Computed values

| Crystal | Space group | System | Method | Remark | Result |
|---|---|---|---|---|---|
| Mo(CH2CHCH2)4 adsorbed on Mo(110) precovered with 11.4 H per nm² | - | 1.75 nm² cell | rev-vdW-DF2 | - | net charge of the adsorbed species by Bader analysis -1.45 e; work function shift upon adsorption -0.74 eV; harmonic ν_max of the adsorbate 3099 cm⁻¹ |
| Al3Ni2 | P-3m1 | vacancy-assisted magnesium migration, Al-site substitutional–vacancy pair, vacancy also on the Al site | PBEsol on r2SCAN geometries | not checked against measurements; an upper bound; activation energies built on it missed their lab check | in-plane migration barrier, (001) plane 1.00 eV; upper bound on the migration barrier for three-dimensional diffusion 1.38 eV; highest saddle-point energy for solute jumps, relative to the most stable solute–vacancy pair 0.34 eV |
| exchange reaction SiF2(CH3)2(g) + Al(CH3)3(g) → SiF(CH3)3(g) + Al(CH3)2F(g) | - | - | transition-state theory with Eckart tunneling on PBE0-D3(BJ)//ωB97X-D3(BJ) | not checked against measurements | log10 of the high-pressure-limit rate constant (cm³ molecule⁻¹ s⁻¹) at 100 °C -23.7; log10 of the high-pressure-limit rate constant (cm³ molecule⁻¹ s⁻¹) at 200 °C -22.0; log10 of the high-pressure-limit rate constant (cm³ molecule⁻¹ s⁻¹) at 300 °C -20.8; log10 of the high-pressure-limit rate constant (cm³ molecule⁻¹ s⁻¹) at 400 °C -19.9 |
| regular O atom near the interface of Al2O3 on As-terminated In0.5Ga0.5As(001) | - | 1.0 Å into the amorphous Al2O3 from interface 1, the upper As-terminated (001) face of In0.5Ga0.5As against Al2O3, total charge +1, reaction: H in a bond of the channel → H on the interface's O | r2SCAN + transition-state theory with a kT/h prefactor | one path at one site in one model; not checked against measurements | lg(kf/s⁻¹), ZPE-corrected, at 125 °C 5.1; lg(kf/s⁻¹), ZPE-corrected, at 400 °C 8.5; log10 of the ZPE-corrected reverse rate constant in s⁻¹ at 125 °C 9.8; log10 of the ZPE-corrected reverse rate constant in s⁻¹ at 400 °C 11.3 |
| In-Ga-Zn oxide (amorphous, 5:1:6 metal atomic ratio) | - | O atom (of a hydroxyl; neighbours In at 2.18 Å (which has 5 O), In at 2.26 Å (6 O), In at 2.26 Å (6 O); H at 1.032 Å; 1.03 Å from the defect) at interstitial H (charge +1; as a hydroxyl; nearest metals In at 2.4 Å, Zn at 2.5 Å, In at 2.6 Å, In at 2.7 Å and In at 3.0 Å) | HSE06 ΔSCF on r2SCAN geometries | a learned potential made the glass; without the cell's charged background, about 0.2 eV higher per unit of positive charge | EB(O 1s) − ⟨EB(O 1s, defect-free film)⟩ 0.83 eV |
| 3C-silicon carbide | F-43m | copper-on-silicon substitution (CuSi), overall spin moment 2 μB when the defect charge is -1, 1 μB when it is -2 | DD-r2SCAN + one-dimensional multiphonon theory with HSE06 coupling | the spin is unsure; from an extrapolated curve; such values missed their lab check badly, and real capture can be far faster | direct NMP electron capture cross section, 300 K, charge state -1 9.3e-17 cm² |
| gas-phase dissociative electron attachment e⁻ + VCl3(NHMe) → VCl3 + NHMe⁻ | - | - | CCSD(T)//ωB97X-D3(BJ) | not checked against measurements; some of this molecule's thresholds have a large triples correction | thermochemical threshold Eth(0 K) 2.73 eV |
| HfO2 | Pca21 | Ta on Hf's site, charge -1, spin 1, about C1 symmetry, nucleus: Hf with 7 O at 2.05 to 2.23 Å, 3.42 Å from the atom with the most spin, mean of 2 alike | hybrid DFT (HSE06) | the electron may be partly the host's own | N↑ − N↓ in the atom's Voronoi cell 0.011 electrons; integrated d spin density inside the atomic PAW sphere 0.010 electrons |